Calculated properties

## AlPt4La2Si3 (space group #21), Pb_Si defect (4-fold site), 1 in 9
r2SCAN meta-GGA results
unit cell dimension a: 6.114 angstrom
unit cell dimension b: 6.128 angstrom
cell length c: 10.15 angstrom
average of the 4 shortest interatomic distances from the doping site: 2.746 angstrom
change in average atomic volume: 2.547 %